{"formula": "cubic BAs", "case": "migration of the Li interstitial, path: the lowest for long-range travel, charge +1", "xc": "r2SCAN", "remark": "not checked against measurements", "activation barrier for hopping [eV]": 1.39, "migration volume ΔVm = ∂Em/∂P [Å³]": 2.8, "dE_m/dε for in-plane biaxial strain, (001) plane (ε > 0 in tension) [meV/%]": -38, "minimum strain derivative of the migration barrier over orientations, uniaxial stress along [110] (tensile strain positive) [meV/%]": -42, "highest change in migration barrier per unit tensile strain over all orientations, uniaxial stress along [110] [meV/%]": 5}
{"formula": "O solute at the Σ3 (111)[1-10] STGB in fcc Rh", "case": "substituting for Rh 1.9 Å from the boundary plane, one solute atom per 0.75 nm²", "xc": "r2SCAN", "remark": "this method missed its lab check; the solute relaxes over 1 Å off that site", "segregation energy from interstitial solution in bulk rhodium (negative when the solute is bound) [eV]": 0.22}